Calculated properties

Calculations on the etch step *AlF2 + HF(g) → *AlF2-F + H (on 1 O) (HF splitting its H-F bond) on fluorinated α-Al2O3(0001), with 5.1 terminal F and 5.1 bridging F per nm² (simulation cell of 1.37 nm²) with r²SCAN+rVV10 (remark: not checked against measurements; other bonds change too) yield an energy of the same dissociation (from the separated reactants to its lowest product found, which may be bonded otherwise than in the equation) of -0.79 eV. Calculations on the etch step HCl(g) → Cl (on 1 Ga) + H (on 1 O) (HCl splitting its H-Cl bond, starting over Zn and O) on amorphous InGaZnO<sub>4</sub> surface with an OH density of 6.9 nm⁻² (surface area of 1.16 nm² per cell) with RPBE//r²SCAN+rVV10 (remark: not checked against measurements; one patch of a glass that a learned potential made; other bonds change too; the surface is metastable, as it has a lower form) yield a reaction energy of the same dissociation from separated reactants to the lowest-energy product found (bonding may differ from the equation) of -1.37 eV. Calculations on the etch step HF(g) → F (on 1 Ti) + H (on 1 O) (HF splitting its H-F bond, starting over Ti and O) on fluorinated anatase TiO2(001), with 4.7 terminal F per nm² (surface area of 1.28 nm² per cell) with HSE06-D3(BJ)//r²SCAN+rVV10 (remark: not checked against measurements; other bonds change too) yield a reaction energy of the same dissociation from separated reactants to the lowest-energy product found (bonding may differ from the equation) of -0.79 eV. Calculations on the etch step HBr(g) → Br (on 2 Hf) + H (on 1 O) (HBr splitting its H-Br bond, starting over Hf and O) on bare monoclinic HfO2(001) (1.06 nm² cell) with HSE06-D3(BJ)//r²SCAN+rVV10 (remark: not checked against measurements; other bonds change too; the surface is metastable, as it has a lower form) yield a reaction energy of the same dissociation from separated reactants to the lowest-energy product found (bonding may differ from the equation) of -3.25 eV.